formula, space group, system, method, remark, result
CoSi, No. 198, "isolated 1.1 nm thick (100) slab, 20 at. layers, each face Co/Si-term. and cut 0.87 Å above next Co/Si layer, ordered H(ads) on top face, 5.2 at./nm², T = 300 K, I ∥ higher-conductance in-plane <100>", PBEsol on rescaled r2SCAN geometries, not checked against measurements; functionals differ widely on its moments, ballistic conductance per width G/W at -0.2 eV relative to the Fermi level 4.03 G₀/nm; ballistic conductance per width G/W at -0.1 eV relative to the Fermi level 3.46 G₀/nm; ballistic conductance per width G/W at +0.1 eV relative to the Fermi level 4.01 G₀/nm; ballistic conductance per width G/W at +0.2 eV relative to the Fermi level 3.74 G₀/nm
W, No. 229, "isolated 3.01 nm thick (100) slab, d = 19 ML, current parallel to [011], T = 300 K", PBEsol + non-self-consistent spin-orbit coupling on rescaled r2SCAN geometries, not checked against measurements, ballistic conductance per width G/W at -0.2 eV relative to the Fermi level 20.1 G₀/nm; ballistic conductance per width G/W at -0.1 eV relative to the Fermi level 21.1 G₀/nm; ballistic conductance per width G/W at +0.1 eV relative to the Fermi level 21.8 G₀/nm; ballistic conductance per width G/W at +0.2 eV relative to the Fermi level 24.7 G₀/nm
RuAl, No. 221, "isolated 0.45 nm thick (100) slab, thickness 3 atomic layers, two Al-terminated surfaces, T = 300 K, I ∥ [011]", PBEsol on rescaled r2SCAN geometries, not checked against measurements, ballistic conductance per width G/W at -0.2 eV relative to the Fermi level 2.27 G₀/nm; ballistic conductance per width G/W at -0.1 eV relative to the Fermi level 2.61 G₀/nm; ballistic conductance per width G/W at +0.1 eV relative to the Fermi level 3.66 G₀/nm; ballistic conductance per width G/W at +0.2 eV relative to the Fermi level 4.46 G₀/nm
Os, No. 194, "isolated 1.08 nm thick (0001) slab, d = 5 ML, current parallel to [112̄0], T = 300 K", DFT-r2SCAN, not checked against measurements, ballistic conductance per width G/W at -0.2 eV relative to the Fermi level 19.5 G₀/nm; ballistic conductance per width G/W at -0.1 eV relative to the Fermi level 20.5 G₀/nm; ballistic conductance per width G/W at +0.1 eV relative to the Fermi level 22.1 G₀/nm; ballistic conductance per width G/W at +0.2 eV relative to the Fermi level 22.2 G₀/nm
IrAl, No. 221, "isolated 0.85 nm thick (110) slab, d = 4 ML, current parallel to [001], T = 300 K", PBEsol on rescaled r2SCAN geometries, not checked against measurements, ballistic-limit G/W 9.37 G₀/nm; Sharvin conductance per unit cross section G_Sh/A 0.858 ×10¹⁵ S/m²; ballistic conductance per unit area relative to bulk 2.51; conductivity relative to bulk at the same constant relaxation time 2.20
Nb, No. 229, "isolated 1.41 nm thick (110) slab, d = 6 ML, current parallel to [11̄1̄], T = 300 K", DFT-r2SCAN, not checked against measurements, ballistic conductance per width G/W at -0.2 eV relative to the Fermi level 27.6 G₀/nm; ballistic conductance per width G/W at -0.1 eV relative to the Fermi level 25.5 G₀/nm; ballistic conductance per width G/W at +0.1 eV relative to the Fermi level 24.2 G₀/nm; ballistic conductance per width G/W at +0.2 eV relative to the Fermi level 23.5 G₀/nm
CoAl, No. 221, "isolated 1.22 nm thick (111) slab, thickness 15 atomic layers, two Al-terminated surfaces, T = 300 K, I ∥ [101̄]", r2SCAN on rescaled PBEsol geometries, not checked against measurements, ballistic-limit G/W 8.65 G₀/nm; Sharvin conductance per unit cross section G_Sh/A 0.549 ×10¹⁵ S/m²; ballistic conductance per unit area relative to bulk 1.45; conductivity relative to bulk at the same constant relaxation time 1.07
Al3Ti, I4/mmm, "free-standing 0.79 nm thick (101) film, D022 structure, 9 atomic layers, both faces Al-terminated and cut 0.87 Å above the next Al layer, 300 K, current along [010]", RPBE on rescaled r2SCAN geometries, not checked against measurements, ballistic-limit G/W 3.96 G₀/nm; Sharvin conductance per unit cross section G_Sh/A 0.386 ×10¹⁵ S/m²; ballistic conductance per unit area relative to bulk 0.719; conductivity relative to bulk at the same constant relaxation time 0.537
MoP, P-6m2, "free-standing 1.78 nm thick (11-20) film, 11 atomic layers, 300 K, current along [0001]", RPBE on rescaled r2SCAN geometries, not checked against measurements; functionals differ widely on its moments, ballistic conductance per width G/W at -0.2 eV relative to the Fermi level 11.5 G₀/nm; ballistic conductance per width G/W at -0.1 eV relative to the Fermi level 11.0 G₀/nm; ballistic conductance per width G/W at +0.1 eV relative to the Fermi level 13.4 G₀/nm; ballistic conductance per width G/W at +0.2 eV relative to the Fermi level 13.4 G₀/nm
MoSi₂, No. 139, "isolated 3.13 nm thick (001) slab, 24-atomic-layer slab, both surfaces Si-terminated, unrelaxed spacing of 1.29 Å to the subsurface Mo layer, T = 300 K, transport along [110]", RPBE on rescaled r2SCAN geometries, not checked against measurements, ballistic conductance per width G/W at -0.2 eV relative to the Fermi level 8.01 G₀/nm; ballistic conductance per width G/W at -0.1 eV relative to the Fermi level 6.30 G₀/nm; ballistic conductance per width G/W at +0.1 eV relative to the Fermi level 8.14 G₀/nm; ballistic conductance per width G/W at +0.2 eV relative to the Fermi level 9.32 G₀/nm
RhAl, No. 221, "isolated 1.94 nm thick (100) slab, thickness 13 atomic layers, two Al-terminated surfaces, T = 300 K, I ∥ [011]", RPBE on rescaled r2SCAN geometries, not checked against measurements, ballistic conductance per width G/W at -0.2 eV relative to the Fermi level 11.2 G₀/nm; ballistic conductance per width G/W at -0.1 eV relative to the Fermi level 12.4 G₀/nm; ballistic conductance per width G/W at +0.1 eV relative to the Fermi level 15.5 G₀/nm; ballistic conductance per width G/W at +0.2 eV relative to the Fermi level 17.5 G₀/nm
Mo, No. 229, "isolated 0.91 nm thick (111) slab, d = 10 ML, current parallel to [101̄], T = 300 K", DFT-r2SCAN, not checked against measurements, ballistic-limit G/W 6.29 G₀/nm; Sharvin conductance per unit cross section G_Sh/A 0.536 ×10¹⁵ S/m²; ballistic conductance per unit area relative to bulk 0.466; conductivity relative to bulk at the same constant relaxation time 0.182
NbAs, No. 109, "isolated 1.18 nm thick (001) slab, thickness: 8 atomic layers, termination: asymmetric (Nb on top), top-side adsorbate: ordered H at 8.3 atoms/nm², temperature: 300 K, transport axis: in-plane <100> with the lower conductance", RPBE on rescaled r2SCAN geometries, not checked against measurements; functionals differ widely on its moments, ballistic conductance per width G/W at -0.2 eV relative to the Fermi level 5.28 G₀/nm; ballistic conductance per width G/W at -0.1 eV relative to the Fermi level 4.63 G₀/nm; ballistic conductance per width G/W at +0.1 eV relative to the Fermi level 3.38 G₀/nm; ballistic conductance per width G/W at +0.2 eV relative to the Fermi level 1.81 G₀/nm
Rh, No. 225, "isolated 1.1 nm thick (111) slab, 5-atomic-layer slab, ordered O adsorption on the top side at a coverage of 8 × 10¹⁴ atoms/cm², conduction along [12̄1] at 300 K", RPBE on rescaled r2SCAN geometries, not checked against measurements; functionals differ widely on its moments, ballistic-limit G/W 22.2 G₀/nm; Sharvin conductance per unit cross section G_Sh/A 1.55 ×10¹⁵ S/m²; ballistic conductance per unit area relative to bulk 0.686; conductivity relative to bulk at the same constant relaxation time 0.497; ballistic conductance normalised by that of the bare film for the same transport direction 0.872
Au, No. 225, "isolated 2.38 nm thick (111) slab, d = 10 ML, current parallel to [12̄1], T = 300 K", RPBE on rescaled r2SCAN geometries, not checked against measurements, ballistic conductance per width G/W at -0.2 eV relative to the Fermi level 24.4 G₀/nm; ballistic conductance per width G/W at -0.1 eV relative to the Fermi level 24.8 G₀/nm; ballistic conductance per width G/W at +0.1 eV relative to the Fermi level 25.7 G₀/nm; ballistic conductance per width G/W at +0.2 eV relative to the Fermi level 26.0 G₀/nm
PtSi, Pnma, "free-standing 1.08 nm thick (010) film, 6 atomic layers, 300 K, current along [001]", PBEsol + non-self-consistent spin-orbit coupling on rescaled r2SCAN geometries, not checked against measurements, ballistic conductance per width G/W at -0.2 eV relative to the Fermi level 2.90 G₀/nm; ballistic conductance per width G/W at -0.1 eV relative to the Fermi level 4.28 G₀/nm; ballistic conductance per width G/W at +0.1 eV relative to the Fermi level 4.76 G₀/nm; ballistic conductance per width G/W at +0.2 eV relative to the Fermi level 4.74 G₀/nm
CoSi₂, No. 225, "isolated 3.07 nm thick (111) slab, 30 atomic planes, both sides ending in Si 0.77 Å above the adjacent Co plane as cut, ordered F overlayer adsorbed on the upper side at 8.2 atoms nm⁻², current in the [12̄1] direction at 300 K", DFT-r2SCAN, not checked against measurements, ballistic conductance per width G/W at -0.2 eV relative to the Fermi level 30.6 G₀/nm; ballistic conductance per width G/W at -0.1 eV relative to the Fermi level 30.0 G₀/nm; ballistic conductance per width G/W at +0.1 eV relative to the Fermi level 26.7 G₀/nm; ballistic conductance per width G/W at +0.2 eV relative to the Fermi level 24.1 G₀/nm
Al, Fm-3m, "free-standing 1.15 nm thick (111) film, 5 atomic layers, with 7.3 N atoms/nm² adsorbed in an ordered layer on the top face, 300 K, current along [10-1]", RPBE on rescaled r2SCAN geometries, not checked against measurements, ballistic conductance per width G/W at -0.2 eV relative to the Fermi level 10.0 G₀/nm; ballistic conductance per width G/W at -0.1 eV relative to the Fermi level 10.8 G₀/nm; ballistic conductance per width G/W at +0.1 eV relative to the Fermi level 11.1 G₀/nm; ballistic conductance per width G/W at +0.2 eV relative to the Fermi level 10.6 G₀/nm
WC, P-6m2, "free-standing 1.77 nm thick (10-10) film, 14 atomic layers, unlike faces with the top one C-terminated, 300 K, current along [0001]", RPBE on rescaled r2SCAN geometries, not checked against measurements; functionals differ widely on its moments, "ballistic-limit G/W 11.4 G₀/nm; Sharvin conductance per unit cross section G_Sh/A 0.497 ×10¹⁵ S/m²; ballistic conductance per unit area relative to bulk 2.17; conductivity relative to bulk at the same constant relaxation time 1.67; ballistic conductance fraction max(G↑, G↓)/(G↑ + G↓) 50 %"
Cu, No. 225, "isolated 0.72 nm thick (100) slab, 4-atomic-layer slab, ordered Cl adsorption on the top side at a coverage of 7.8 × 10¹⁴ atoms/cm², conduction along [011] at 300 K", DFT-r2SCAN, not checked against measurements, ballistic-limit G/W 7.37 G₀/nm; Sharvin conductance per unit cross section G_Sh/A 0.799 ×10¹⁵ S/m²; ballistic conductance per unit area relative to bulk 0.680; conductivity relative to bulk at the same constant relaxation time 0.460; ballistic conductance normalised by that of the bare film for the same transport direction 0.651
Al3Sc, Pm-3m, "free-standing 0.72 nm thick (110) film, 5 atomic layers, both faces Al-terminated, with 4.2 F atoms/nm² adsorbed in an ordered layer on the top face, 300 K, current along [001]", RPBE on rescaled r2SCAN geometries, not checked against measurements, ballistic conductance per width G/W at -0.2 eV relative to the Fermi level 5.57 G₀/nm; ballistic conductance per width G/W at -0.1 eV relative to the Fermi level 5.96 G₀/nm; ballistic conductance per width G/W at +0.1 eV relative to the Fermi level 5.95 G₀/nm; ballistic conductance per width G/W at +0.2 eV relative to the Fermi level 5.79 G₀/nm
Ir, No. 225, "isolated 0.67 nm thick (111) slab, 3-atomic-layer slab, ordered O adsorption on the top side at a coverage of 7.8 × 10¹⁴ atoms/cm², conduction along [101̄] at 300 K", DFT-r2SCAN, "not checked against measurements; magnetic here, unlike the bulk, perhaps spuriously; functionals differ widely on its moments", ballistic-limit G/W 13.1 G₀/nm; Sharvin conductance per unit cross section G_Sh/A 1.52 ×10¹⁵ S/m²; ballistic conductance per unit area relative to bulk 0.756; conductivity relative to bulk at the same constant relaxation time 0.461; percentage of ballistic conductance carried by majority-spin electrons 54 %; ballistic conductance normalised by that of the bare film for the same transport direction 0.721
Ag, Fm-3m, "free-standing 2.37 nm thick (111) film, 10 atomic layers, 300 K, current along [1-21]", DFT-r2SCAN, not checked against measurements, ballistic-limit G/W 25.8 G₀/nm; Sharvin conductance per unit cross section G_Sh/A 0.845 ×10¹⁵ S/m²; ballistic conductance per unit area relative to bulk 0.973; conductivity relative to bulk at the same constant relaxation time 0.954
CuAl2, I4/mcm, "free-standing 1.98 nm thick (110) film, 19 atomic layers, both faces Al-terminated and cut 0.77 Å above the next Cu layer, 300 K, current along [001]", DFT-r2SCAN, not checked against measurements, ballistic conductance per width G/W at -0.2 eV relative to the Fermi level 23.6 G₀/nm; ballistic conductance per width G/W at -0.1 eV relative to the Fermi level 24.7 G₀/nm; ballistic conductance per width G/W at +0.1 eV relative to the Fermi level 26.0 G₀/nm; ballistic conductance per width G/W at +0.2 eV relative to the Fermi level 25.3 G₀/nm
TaP, No. 109, "isolated 0.57 nm thick (001) slab, asymmetric slab of 4 atomic layers, Ta-terminated top surface, 300 K, transport along the higher-conductivity in-plane <100> direction", DFT-r2SCAN, "not checked against measurements; magnetic here, unlike the bulk, perhaps spuriously; functionals differ widely on its moments", ballistic-limit G/W 2.88 G₀/nm; Sharvin conductance per unit cross section G_Sh/A 0.391 ×10¹⁵ S/m²; ballistic conductance per unit area relative to bulk 7.66; conductivity relative to bulk at the same constant relaxation time 4.92; percentage of ballistic conductance carried by majority-spin electrons 54 %
WSi₂, No. 139, "isolated 0.45 nm thick (110) slab, d = 2 ML, current parallel to [11̄1̄], T = 300 K", DFT-r2SCAN, not checked against measurements, ballistic-limit G/W 4.99 G₀/nm; Sharvin conductance per unit cross section G_Sh/A 0.851 ×10¹⁵ S/m²; ballistic conductance per unit area relative to bulk 5.58; conductivity relative to bulk at the same constant relaxation time 3.45
Ru, P63/mmc, "free-standing 1.71 nm thick (0001) film, 8 atomic layers, with 7.9 F atoms/nm² adsorbed in an ordered layer on the top face, 300 K, current along [11-20]", RPBE on rescaled r2SCAN geometries, not checked against measurements, ballistic conductance per width G/W at -0.2 eV relative to the Fermi level 27.6 G₀/nm; ballistic conductance per width G/W at -0.1 eV relative to the Fermi level 28.4 G₀/nm; ballistic conductance per width G/W at +0.1 eV relative to the Fermi level 28.9 G₀/nm; ballistic conductance per width G/W at +0.2 eV relative to the Fermi level 30.8 G₀/nm
TaAs, I41md, "free-standing 0.59 nm thick (001) film, 4 atomic layers, unlike faces with the top one Ta-terminated, 300 K, current along the more conductive in-plane <100> axis", PBEsol on rescaled r2SCAN geometries, not checked against measurements, ballistic-limit G/W 4.89 G₀/nm; Sharvin conductance per unit cross section G_Sh/A 0.651 ×10¹⁵ S/m²; ballistic conductance per unit area relative to bulk 16.1; conductivity relative to bulk at the same constant relaxation time 10.8; percentage of ballistic conductance carried by majority-spin electrons 60 %
Ta, Im-3m, "free-standing 0.94 nm thick (110) film, 4 atomic layers, 300 K, current along [1-1-1]", PBEsol + non-self-consistent spin-orbit coupling on rescaled r2SCAN geometries, not checked against measurements, ballistic-limit G/W 16.0 G₀/nm; Sharvin conductance per unit cross section G_Sh/A 1.34 ×10¹⁵ S/m²; ballistic conductance per unit area relative to bulk 0.737; conductivity relative to bulk at the same constant relaxation time 0.565
Ru₂Si, No. 62, "isolated 0.99 nm thick (001) slab, 16-atomic-layer slab, both surfaces Si-terminated, unrelaxed spacing of 0.24 Å to the subsurface Ru layer, T = 300 K, transport along [010]", RPBE on rescaled r2SCAN geometries, not checked against measurements, ballistic conductance per width G/W at -0.2 eV relative to the Fermi level 9.56 G₀/nm; ballistic conductance per width G/W at -0.1 eV relative to the Fermi level 9.92 G₀/nm; ballistic conductance per width G/W at +0.1 eV relative to the Fermi level 8.37 G₀/nm; ballistic conductance per width G/W at +0.2 eV relative to the Fermi level 9.32 G₀/nm
TiN, Fm-3m, "free-standing 2.99 nm thick (110) film, 20 atomic layers, 300 K, current along [001]", RPBE on rescaled r2SCAN geometries, not checked against measurements, ballistic conductance per width G/W at -0.2 eV relative to the Fermi level 35.2 G₀/nm; ballistic conductance per width G/W at -0.1 eV relative to the Fermi level 37.5 G₀/nm; ballistic conductance per width G/W at +0.1 eV relative to the Fermi level 40.1 G₀/nm; ballistic conductance per width G/W at +0.2 eV relative to the Fermi level 41.2 G₀/nm
NiAl, No. 221, "isolated 0.74 nm thick (111) slab, 9-atomic-layer slab, Al termination on both surfaces, ordered F overlayer adsorbed on the upper one at a coverage of 7.1 atoms/nm², 300 K, current ∥ [12̄1]", PBEsol on rescaled r2SCAN geometries, not checked against measurements, ballistic conductance per width G/W at -0.2 eV relative to the Fermi level 7.64 G₀/nm; ballistic conductance per width G/W at -0.1 eV relative to the Fermi level 8.27 G₀/nm; ballistic conductance per width G/W at +0.1 eV relative to the Fermi level 10.1 G₀/nm; ballistic conductance per width G/W at +0.2 eV relative to the Fermi level 10.5 G₀/nm